{"compound": "In4AlPSb4", "space_group": "Imm2", "system": "(100) surface, 6.7 Å film", "method": "MACE-MPA-0 (machine-learned potential)", "surface energy [J/m²]": 0.39}
{"compound": "RhCo4(10-11) slab", "space_group": "R-3m, #166", "system": "6.6 Å film", "method": "PET-OMat-S (machine-learned potential)", "surface energy [J/m²]": 2.36}
{"compound": "CaAu2In(10-10) slab", "space_group": "P6_3/mmc, #194", "system": "12.2 Å film", "method": "r2SCAN", "surface energy [J/m²]": 1.03}
{"compound": "half-Heusler MgPdSb(110) slab", "system": "15.5 Å film", "method": "r²SCAN+SOC", "remark": "doubtful: it includes the strain energy of another functional's geometry", "surface energy [J/m²]": 0.95}
{"compound": "CoPt2Ni3(010) slab", "space_group": "Cm, #8", "system": "7.9 Å film", "method": "r²SCAN+rVV10", "remark": "doubtful: it includes the strain energy of another functional's geometry", "surface energy [J/m²]": 2.57}
{"compound": "SnAs (tin monoarsenide)", "space_group": "I4mm, #107", "system": "(100)-oriented surface, 9.9 Å film", "method": "PBEsol", "surface energy [J/m²]": 0.69}
{"compound": "IrCo3Ni(11-20) slab", "space_group": "R3m, #160", "system": "7.7 Å film", "method": "LDA", "remark": "doubtful: it includes the strain energy of another functional's geometry", "surface energy [J/m²]": 3.24}
{"compound": "Sc4TiIr5", "space_group": "P4/mmm", "system": "(110) surface, 6.5 Å film", "method": "LDA", "remark": "doubtful: it includes the strain energy of another functional's geometry", "surface energy [J/m²]": 2.46}
{"compound": "NbIr2(001) slab", "space_group": "I4_1/amd, #141", "system": "12.0 Å film", "method": "N12", "remark": "doubtful: it includes the strain energy of another functional's geometry", "surface energy [J/m²]": 3.14}
{"compound": "ZnAlAsSe", "space_group": "R3m", "system": "(11-20) surface, 8.0 Å film", "method": "LAK", "remark": "doubtful: it includes the strain energy of another functional's geometry", "surface energy [J/m²]": 0.65}
{"compound": "Mn5Si", "space_group": "P-62m", "system": "(10-10) surface, 3.7 Å film", "method": "PET-OMat-S (machine-learned potential)", "surface energy [J/m²]": 2.68}
{"compound": "HfPd2Ag(110) slab", "space_group": "P4/mmm, #123", "system": "4.8 Å film", "method": "N12", "remark": "doubtful: it includes the strain energy of another functional's geometry", "surface energy [J/m²]": 1.42}
{"compound": "ordered CoSn0.5Ge0.5(001) slab", "space_group": "P2_1/c, #14", "system": "13.4 Å film", "method": "r2SCAN", "surface energy [J/m²]": 2.09}
{"compound": "Zr3Ti2Ag(110) slab", "space_group": "P4/mmm, #123", "system": "4.3 Å film", "method": "PBEsol", "surface energy [J/m²]": 1.57}
{"compound": "Ti3Nb(010) slab", "space_group": "Amm2, #38", "system": "6.3 Å film", "method": "SevenNet-l3i5 (machine-learned potential)", "remark": "doubtful", "surface energy [J/m²]": 1.48}
{"compound": "WAl(111) slab", "space_group": "Fd-3m, #227", "system": "10.8 Å film", "method": "mBEEF", "surface energy [J/m²]": 2.32}